Compound  Symmetry  Case  Method  DOS within ~0.4 eV of EF [states/eV per atom]
Y2RuAgC  P4/mmm  Pt dopant on an Ag site, 1 out of 6  r2SCAN+SOC  0.461